Task: estimate the DFT-r2SCAN result for a (201)-oriented Hf5ZrN5 surface in C2/m.
Answer: surface energy per unit area 2.04 J/m2

Q: What does DFT-r2SCAN give for the (010) surface of Lu11Y12TaO26(O2)11 in P1?
A: The surface energy per unit area is 1.20 J/m2.

Q: What does r2SCAN+rVV10 give for a (213)-oriented Ag2CuGeSe4 surface in I-42m?
A: The surface energy per unit area is 0.52 J/m2.

Task: estimate the DFT-r2SCAN result for a (100)-oriented Y3Ni2Zn9 surface in Immm (NM calculation).
Answer: surface energy per unit area 1.34 J/m2

Task: estimate the DFT-r2SCAN result for a (210)-oriented Er3Pd8Sb4 surface in Fm-3m.
Answer: surface energy per unit area 1.19 J/m2

Q: What does DFT-r2SCAN give for a (001)-oriented Na3GdI2Br4 surface in C2?
A: The surface energy per unit area is 0.13 J/m2.

Task: estimate the DFT-r2SCAN result for the (010) surface of Hg2ZnS3 in Cmc21.
Answer: surface energy per unit area 0.29 J/m2

Q: What does DFT-r2SCAN give for the (10-10) surface of Zr3Co in P-3m1?
A: The surface energy per unit area is 1.51 J/m2.

Task: estimate the DFT-r2SCAN result for the (151) surface of MoGa2 in Cmcm.
Answer: surface energy per unit area 1.90 J/m2

Task: estimate the DFT-r2SCAN result for a (130)-oriented Ti3SiC surface in Cmcm.
Answer: surface energy per unit area 2.04 J/m2

Task: estimate the DFT-r2SCAN result for a (01-18)-oriented Cu3Al2 surface in R-3m.
Answer: surface energy per unit area 1.35 J/m2

Task: estimate the r2SCAN+rVV10 result for a (411)-oriented Mg8Al surface in I4/mmm.
Answer: surface energy per unit area 0.82 J/m2

Q: What does r2SCAN+rVV10 give for a (211)-oriented K2ZnGeTe4 surface in I-42m?
A: The surface energy per unit area is 0.39 J/m2.

Q: What does DFT-r2SCAN give for the (100) surface of LaTaO4 in P4/nbm?
A: The surface energy per unit area is 0.75 J/m2.

Q: What does DFT (LDA) give for a (100)-oriented A15 Nb3Te surface?
A: The surface energy per unit area is 2.14 J/m2.

Task: estimate the r2SCAN+rVV10 result for the (21-31) surface of Gd3Mg3In2Pb in P-62m.
Answer: surface energy per unit area 1.12 J/m2

Q: What does vdW-DF3-opt2 give for a (001)-oriented YAlC surface in Cmcm?
A: The surface energy per unit area is 1.39 J/m2.

Task: estimate the DFT-r2SCAN result for a (21-30)-oriented Zr5Pb3B surface in P63/mcm.
Answer: surface energy per unit area 1.35 J/m2

Task: estimate the r2SCAN+rVV10 result for a (31-1)-oriented Mg2Ge2As3P surface in C2 (remark: may be polar).
Answer: surface energy per unit area 0.90 J/m2

Task: estimate the DFT-PBEsol result for a (10-10)-oriented Zr2Ni3Si surface in P63/mmc (NM calculation).
Answer: surface energy per unit area 2.26 J/m2

Task: estimate the DFT-r2SCAN result for a (10-10)-oriented layered hexagonal MgMoN2 surface.
Answer: surface energy per unit area 2.64 J/m2

Task: estimate the r2SCAN+rVV10 result for a (131)-oriented beta-LuAlB4 surface.
Answer: surface energy per unit area 2.31 J/m2

Task: estimate the r2SCAN+rVV10 result for the (010) surface of Cu2CdGeTe3Se in Cm.
Answer: surface energy per unit area 0.64 J/m2

Task: estimate the DFT-r2SCAN result for the (010) surface of HfNb2Re in Immm.
Answer: surface energy per unit area 2.51 J/m2